Within r²SCAN ΔSCF on r²SCAN+rVV10 geometries, an S atom (in a molecule with no bond to the surface; bonded to 3 O and C) of intact adsorbed MeSO3H on α-cristobalite SiO₂(101) with 4.9 Q³ silanols/nm² (surface coverage 0.61 nm⁻²) (remark: not checked against measurements) is found to have a core-level S 2p3/2 binding-energy shift (relative to S bonded to 3 O and C in gaseous MeSO3H) of -0.52 eV, an initial-state part of the S 2p3/2 shift (relative to S bonded to 3 O and C in gaseous MeSO3H) of 0.27 eV and a final-state (screening) part of the S 2p3/2 shift (relative to S bonded to 3 O and C in gaseous MeSO3H) of -0.79 eV.